DFT results

crystal & space group & case & theory & remark & result \\
\hline
amorphous Al₂O₃ surface at a coverage of 7.2 F atoms per nm² & - & surface Al atom (bonded to F and 4 O, and to O of the adsorbate; 1.8 Å below the adsorbate-free surface's top heavy atom) beside intact adsorbed CoCp(CO)2, adsorbate coverage of 0.90 per nm² & HSE06 ΔSCF on r2SCAN+rVV10 geometries & its lab check passed, but had no case like this; one small patch, and a learned potential made the glass; the surface is metastable, as it has a lower form; a bond of the surface opens & ΔEB(Al 2p3/2) relative to the substrate line 0.59 eV \\
borophosphosilicate glass with three B and two P to 14 Si (modelled as Si28B6P4O75) & - & one NH3 molecule, at one cell's bottleneck, in a ring of 9 Si, 1 P and 10 O atoms, centred 2.12 Å from the nearest atom of the undisturbed glass, closest contact H to O 1.93 Å, at the transition state & r2SCAN+rVV10 & the glass is a bond-switching model; a lower path may be missing & 7th largest harmonic wavenumber of the guest species with the host immobilized 540 cm-1; 8th largest harmonic wavenumber of the guest species with the host immobilized 390 cm-1; 9th largest harmonic wavenumber of the guest species with the host immobilized 350 cm-1; 10th largest harmonic wavenumber of the guest species with the host immobilized 310 cm-1; 11th largest harmonic wavenumber of the guest species with the host immobilized 220 cm-1 \\
a free-standing (112) film of 16 cation layers cut from tetragonal (P42/nmc) HfO2 & - & indexed on a 3.6 × 3.6 × 5.2 Å cell, bare, held to its symmetry & r2SCAN+rVV10 & not checked against measurements; keeps its phase only while its symmetry is held & surface energy (mean of both faces) 2.1 J/m²; ΔE vs. bulk monoclinic (P21/c) 424.9 meV per cation; ΔE above the lowest-energy configuration found for the same film 85 meV per cation; absolute electrostatic potential energy difference between the vacuum regions on either side of the slab 0.00 eV \\
one Cr atom on free-standing monolayer h-BN with a single B vacancy whose 3 rim atoms are replaced by O & - & - & r2SCAN+rVV10 & this method missed its lab check & adsorption energy at the most stable site, relative to the isolated atom (positive = bound) 0.46 eV; saddle-point energy for passing through, measured from the free-atom limit 2.01 eV; formation energy at the most stable site, referenced to bulk Cr 3.29 eV; energy of the penetration transition state referenced to bulk Cr 5.76 eV; ΔE at the most stable site, relative to an adatom on the defect-free sheet -0.20 eV; transition-state energy for passing through the sheet, relative to an adatom on the pristine sheet 2.27 eV \\
Hf5Sn3 & P63/mcm & r2SCAN structure & r2SCAN+SOC & - & ⟨vF⟩ 3.63 ×10⁵ m/s \\
amorphous HfO2 between TiN(001) electrodes with 5.2 more O per nm² & - & O atom (bonded to 1 Ti at 1.80 Å and 2 Hf at 2.10 to 2.50 Å; 2.8 Å from the defect's centre; 1.9 Å into the amorphous HfO2 from the electrode's outer plane) at O on N's site (in the electrode's outer plane) in a stack & PBEsol ΔSCF on r2SCAN geometries & atoms' shifts narrowly missed their lab check; one small model of the interface; the stack has a lower, rebuilt form; the shift's zero is unsure by a few tenths of an eV & O 1s XPS chemical shift from the mean binding energy 3–5.5 Å from the metal electrode in defect-free amorphous HfO₂ -0.31 eV; O 1s initial-state BE shift relative to the average for atoms between 3 and 5.5 Å from the metal in pristine amorphous HfO₂ 0.42 eV; final-state binding-energy shift ΔE_final of O 1s w.r.t. the site average in pristine a-HfO₂ at a distance of 3 to 5.5 Å from the metal -0.73 eV \\
amorphous In-Ga-Zn oxide (In:Ga:Zn = 2:2:1) & - & Zn atom (bonded to 5 O; 3.37 Å from the defect) at interstitial H (charge -1; as H on metal; nearest metals In at 1.9 Å, In at 2.0 Å, Ga at 2.8 Å, Ga at 3.0 Å and In at 3.3 Å) & r2SCAN & not checked against measurements; a learned potential made the glass; usually not the lowest form at this charge; without the cell's charged background, about 0.2 eV higher per unit of positive charge; with the core hole its sign may differ & Zn 1s binding energy shift in the initial-state approximation, relative to the Zn mean in the pristine film 0.03 eV; Zn 1s binding energy shift in the initial-state approximation, relative to the same atom without the defect 0.10 eV \\
LiSrGe₂ & Pnma, orthorhombic & DFT-r2SCAN optimised structure, b0 < a0 < c0 & HSE06 + Boltzmann transport with a constant mean free path & not checked against measurements & [ρ(B) − ρ(0)]/ρ(0) (orbital, B ⊥ J, mean of three axes, Bλ = 100 T nm) 0.75 %; [ρ(B) − ρ(0)]/ρ(0) (orbital, B ⊥ J, mean of three axes, Bλ = 1000 T nm) 37 %; longitudinal orbital MR (three-axis average, field × mean free path = 100 T nm) 0.47 %; longitudinal orbital MR (three-axis average, field × mean free path = 1000 T nm) 14 % \\
amorphous Si3N4 with 4.3 NH2 and 4.3 NH per nm² & - & reaction Ru(C6H6)(chd) → Ru(C6H6)* + chd (Ru(C6H6)(chd) = (benzene)(1,3-cyclohexadiene)ruthenium) at a full inhibitor layer of acetic acid (bound by AcOH + NH2* → C2H3O2* + NH3; 4.3 per nm²), 1.16 nm² cell, gas at 10 Pa & transition-state theory on optB88-vdW//r2SCAN+rVV10 & not checked against measurements; from a constrained structure, not a true saddle; its edge-sharing tetrahedra may be unusually reactive; one patch of a glass that a learned potential made; the constraint may raise the top; the slab has a lower form; the true top may be higher; with estimated vibrations & common logarithm of the forward reaction rate coefficient (per second, from the adsorbed state) at 250 °C -22.5 \\
polar orthorhombic ZrO₂ (space group 29) with cation-site Zn at 3.12% and compensating O vacancies on 1.56% of the O sublattice & - & no applied stress, Zr₃₁ZnO₆₃ quasirandom supercell (one configuration), homogeneous reversal via polar-spacer layer interchange & r2SCAN+rVV10 & this method missed its lab check; real films switch at far lower fields & homogeneous-switching coercive field from the path's steepest slope, forward 8.6 MV/cm; intrinsic coercive field for backward switching, from the steepest slope of the energy path 6.6 MV/cm \\
interstitial C at the coincidence interface of C54 TiSi2(001) with two sheets of graphene & - & one solute atom per 0.59 nm², matched at 1:4 surface cells, rotated by 0.1°, graphene strained by -2.8% and -3.4%, with a the shortest axis and c the longest & RPBE+D4 & not checked against measurements; an idealized interface, with no sites tried inside the graphene & segregation energy at the most stable site, relative to an interstitial site in bulk TiSi₂ (negative = favourable) -1.44 eV \\
LaOs₂B₂ & Fddd, orthorhombic & r²SCAN geometry, a < b < c setting & r2SCAN+SOC & - & ρ₀λ product along a (constant mean free path approximation) 47.2 ×10⁻¹⁶ Ω m²; ρλ along the b axis at constant λ 22.0 ×10⁻¹⁶ Ω m²; c-axis ρ₀λ figure of merit in the constant-mean-free-path approximation 23.0 ×10⁻¹⁶ Ω m²; ρλ product (constant mean free path, from the direction-averaged conductivity) 27.2 ×10⁻¹⁶ Ω m² \\
gaseous bis(bis(trimethylsilyl)amido)tin (Sn(hmds)2) & - & N atom (bonded to 2 Si and Sn; one of 2 alike), one molecule in free space & HSE06 ΔSCF on r2SCAN+rVV10 geometries & - & N 1s CEBE (vs. vacuum, calibrated to one measured line) 401.94 eV; shift in N 1s core ionisation energy relative to nitrogen attached to 3 H in NH₃ gas -3.58 eV \\
RuO₄ on C(100)-(2×1):H with one H per dimer carbon & - & adsorbed without dissociation, 0.99/nm² & RPBE-D3//r2SCAN+rVV10 & not checked against measurements; the gap nearly closes, so it's sensitive to the cell and method & adsorption energy (negative if bound) -0.46 eV \\
single Pd atom on freestanding pristine monolayer TiS₂ in the 1T phase & - & - & RPBE on r2SCAN+rVV10 geometries & the same calculation in r2SCAN+rVV10 missed its lab check & adsorption energy at the most stable site, relative to the isolated atom (positive = bound) 2.51 eV; saddle-point energy for passing through, measured from the free-atom limit -0.24 eV \\
reaction Ru(CH2CHCH2)2(cod)* + O* → Ru(CH2CHCH2)(CH2CCH2)(cod)* + OH* on Ru(0001) & - & cod: 1,5-cyclooctadiene & harmonic transition-state theory on rev-vdW-DF2 & this method missed its lab check on barriers & log10 of the forward rate constant in s⁻¹ at 200 °C, per site at unit coverages 0.4; log10 of the forward rate constant in s⁻¹ at 300 °C, per site at unit coverages 2.7; log10 of the forward rate constant in s⁻¹ at 400 °C, per site at unit coverages 4.2 \\
Si(100)-(2×1) surface with every surface dimer terminated by one H per atom & - & etch step (*Si)2(*SiH)SiH + NH3(g) → (*Si)2SiH(NH2) + *SiH2 (NH3 breaking the Si-Si dimer bond), 1.18 nm² surface cell & r2SCAN+rVV10 & - & Si-N separation at the saddle point (bond formed in the reaction) 1.94 Å; Si-H separation at the saddle point (bond formed in the reaction) 2.53 Å; interatomic N-H distance in the activated complex (bond cleaved by the reaction) 1.03 Å; Si-Si interatomic distance at the saddle point, a bond the reaction breaks 3.12 Å; ν_imag of the transition state (lower bound) 145 cm-1 \\
parallel bilayer of ZrSe2 with its upper layer shifted 1/6 of the cell's long diagonal from AbC CaB stacking & - & sites lettered from the bottom, anions in capitals, AbC AbC is at 1/3 & r2SCAN+rVV10 & not checked against measurements & stacking energy relative to AbC AbC 55.04 meV per unit cell; spacing of the atomic planes bounding the van der Waals gap 3.442 Å \\
wurtzite AlN & P63mc & Br on N's site, charge +2, no free-carrier scattering, averaged over directions & HSE06 (partly with r2SCAN force constants) + T-matrix and Boltzmann transport & the same calculation in r2SCAN missed its lab check on dopants that give free carriers; the defect's scattering is probably a little low & defect density threshold for 10% suppression of κph at T = 300 K 2.7e+18 cm⁻³; defect density threshold for 50% suppression of κph at T = 300 K 4.6e+19 cm⁻³ \\
the aqueous cleavage of the Si-Si bond of Si(GeH3)2(OH)-SiH3 (a cluster model of SiGe) by OH⁻ & - & 3 further explicit waters, etchant at 1 mol/L, associative path & PBE0-D3(BJ)/SMD//B3LYP-D4 & this method missed its lab check & Gibbs free energy barrier at 25 °C (largest rise from the reactants or any preceding minimum) 63.6 kJ mol⁻¹; log10 k (Eyring, per bond, k in s⁻¹, 25 °C, 1 M etchant) 1.7 \\
wurtzite AlN alloyed with Yb at 33.3% of the cation sites & - & zero pressure, one Al₃₂Yb₁₆N₄₈ SQS & LDA & the same calculation in r2SCAN+rVV10 missed its lab check & electromechanical coupling factor kt² 18.4 % \\
c-In₂O₃ & - & S dopant on an O site, N↑ − N↓ equivalent to 1 μB at q = +1 and 0 μB at q = 0 & HSE06 & one charge is never the lowest (negative U); such barriers missed their lab check, and real ones can be far lower & Eb,n (classical, CC diagram, q = +1 before capture) 0.01 eV; Marcus activation energy for electron capture by the defect in charge state +1 0.06 eV \\
the aqueous cleavage of the Si-O bond of Si(OSiH3)2(OH)-OSiH3 (a cluster model of SiO2) by water (helped by H2PO4⁻) & - & 3 further explicit waters, etchant at 1 mol/L, associative path & ωB97M-V/SMD//B3LYP-D4 & this method missed its lab check & relative Gibbs energy of the pre-reactive complex (25 °C, separated reactants as zero) 16.3 kJ mol⁻¹; relative Gibbs energy of TS1 (Si-O formation, 25 °C, separated reactants taken as zero) 58.8 kJ mol⁻¹; ΔG for forming the first intermediate, an adduct, from the separate reactants at 25 °C 56.1 kJ mol⁻¹; relative Gibbs energy of TS2 (hydrogen transfer, 25 °C, separated reactants as zero) 57.8 kJ mol⁻¹; G(INT2, adduct) − G(separated reactants) at 25 °C 50.6 kJ mol⁻¹; G(INT3, adduct) − G(separated reactants) at 25 °C 57.4 kJ mol⁻¹ \\
h-BN-like GaN with 16.7% B substitution on the cation sublattice, layers constrained to be planar & - & pinned to the wurtzite polymorph's (0001) surface mesh, biaxial in-plane strain of -1%, cation disorder from a single Ga₄₀B₈N₄₈ SQS & r2SCAN+rVV10 & not checked against measurements & a 3.040 Å; lattice parameter c 5.478 Å \\